Formula	Space group	System	Method	Remark	Result
molybdenum	Im-3m	free-standing [110] NW (diameter 0.42 nm), temperature 300 K, axial current flow, 4 atoms in the 1D unit cell	PBEsol on rescaled r2SCAN geometries	not checked against measurements	Sharvin conductance 4.01 G₀; Sharvin conductance per unit cross section G_Sh/A 2.25 ×10¹⁵ S/m²; ballistic conductance per unit area normalised by its bulk value 1.82; bulk-normalized conductivity (CRTA, same τ as bulk) 1.54
diplatinum silicide	I4/mmm	free-standing [001] NW (diameter 0.63 nm), 12-atom Pt8Si4 repeat unit, axial transport at 300 K	PBEsol + non-self-consistent spin-orbit coupling on rescaled r2SCAN geometries	not checked against measurements	Sharvin conductance 2.27 G₀; Sharvin conductance per unit cross section G_Sh/A 0.570 ×10¹⁵ S/m²; ballistic conductance per unit area normalised by its bulk value 0.613; bulk-normalized conductivity (CRTA, same τ as bulk) 0.194
dimolybdenum nitride	I41/amd	free-standing [100] NW (diameter 0.93 nm), 24-atom Mo16N8 repeat unit, axial transport at 300 K	PBEsol + non-self-consistent spin-orbit coupling on rescaled r2SCAN geometries	not checked against measurements	Sharvin conductance at a Fermi-level offset of -0.2 eV 6.28 G₀; Sharvin conductance at a Fermi-level offset of -0.1 eV 5.02 G₀; Sharvin conductance at a Fermi-level offset of +0.1 eV 5.86 G₀; Sharvin conductance at a Fermi-level offset of +0.2 eV 3.73 G₀
triniobium aluminide	Pm-3n	free-standing [100] NW (diameter 0.42 nm), 4-atom AlNb3 repeat unit, axial transport at 300 K	PBEsol + non-self-consistent spin-orbit coupling on rescaled r2SCAN geometries	not checked against measurements	Sharvin conductance at a Fermi-level offset of -0.2 eV 0.778 G₀; Sharvin conductance at a Fermi-level offset of -0.1 eV 0.0283 G₀; Sharvin conductance at a Fermi-level offset of +0.1 eV 0.0312 G₀; Sharvin conductance at a Fermi-level offset of +0.2 eV 0.828 G₀
osmium monosilicide	Pm-3m	free-standing [110] NW (diameter 0.48 nm), 6-atom Os3Si3 repeat unit, axial transport at 300 K	RPBE on rescaled r2SCAN geometries	not checked against measurements; partly reconstructed from the ideal cut	Sharvin conductance at a Fermi-level offset of -0.2 eV 1.19 G₀; Sharvin conductance at a Fermi-level offset of -0.1 eV 2.10 G₀; Sharvin conductance at a Fermi-level offset of +0.1 eV 1.47 G₀; Sharvin conductance at a Fermi-level offset of +0.2 eV 2.87 G₀
zirconium trialuminide	I4/mmm	free-standing [110] NW (diameter 1.36 nm), D0₂₃-type, 48 atoms per period along the axis, Al36Zr12, T = 300 K, I ∥ wire axis	r²SCAN	not checked against measurements; magnetic here, unlike the bulk, perhaps spuriously; functionals differ widely on its moments; its moments gain little, and may vanish with more k-points	Sharvin conductance 5.63 G₀; Sharvin conductance per unit cross section G_Sh/A 0.299 ×10¹⁵ S/m²; ballistic conductance per unit area normalised by its bulk value 0.696; bulk-normalized conductivity (CRTA, same τ as bulk) 0.283; G↑/(G↑ + G↓) in the ballistic limit (↑ = majority spin) 60 %
Os2Al3	I4/mmm	free-standing [100] NW (diameter 1.34 nm), 32-atom Al19Os13 repeat unit, axial transport at 300 K	PBEsol on rescaled r2SCAN geometries	not checked against measurements; functionals differ widely on its moments; its moments gain little, and may vanish with more k-points	Sharvin conductance at a Fermi-level offset of -0.2 eV 12.3 G₀; Sharvin conductance at a Fermi-level offset of -0.1 eV 11.8 G₀; Sharvin conductance at a Fermi-level offset of +0.1 eV 11.6 G₀; Sharvin conductance at a Fermi-level offset of +0.2 eV 12.9 G₀
Ni2Al3	P-3m1	free-standing 0.42 nm diameter [0001] nanowire, 5 atoms per repeat, as Al3Ni2, 300 K, current along the wire	r²SCAN	not checked against measurements; magnetic here, unlike the bulk, perhaps spuriously; another spin state competes	Sharvin conductance 2.47 G₀; Sharvin conductance per unit cross section G_Sh/A 1.38 ×10¹⁵ S/m²; ballistic conductance per unit area normalised by its bulk value 3.24; bulk-normalized conductivity (CRTA, same τ as bulk) 2.75; ballistic conductance fraction max(G↑, G↓)/(G↑ + G↓) 59 %
Al3Ti	I4/mmm	free-standing 0.75 nm diameter [001] nanowire, D022 structure, 24 atoms per repeat, as Al18Ti6, 300 K, current along the wire	r²SCAN	not checked against measurements; partly reconstructed from the ideal cut; magnetic here, unlike the bulk, perhaps spuriously	Sharvin conductance at a Fermi-level offset of -0.2 eV 0.928 G₀; Sharvin conductance at a Fermi-level offset of -0.1 eV 0.711 G₀; Sharvin conductance at a Fermi-level offset of +0.1 eV 0.730 G₀; Sharvin conductance at a Fermi-level offset of +0.2 eV 1.08 G₀
PdSi	Pnma	free-standing 0.57 nm diameter [010] nanowire, 6 atoms per repeat, as Pd3Si3, 300 K, current along the wire	PBEsol + non-self-consistent spin-orbit coupling on rescaled r2SCAN geometries	not checked against measurements; very sensitive to the Fermi level	Sharvin conductance at a Fermi-level offset of -0.2 eV 2.64 G₀; Sharvin conductance at a Fermi-level offset of -0.1 eV 1.97 G₀; Sharvin conductance at a Fermi-level offset of +0.1 eV 2.74 G₀; Sharvin conductance at a Fermi-level offset of +0.2 eV 2.99 G₀